1. YInAl2N4 in R3m: GGA-PBE calculated Eg 1.18 eV
2. Al3N2As, (100) slab, about 10 Å thick (on the ordered crystal's own axes), with Sb for the outermost As: HSEsol calculated Eg 1.99 eV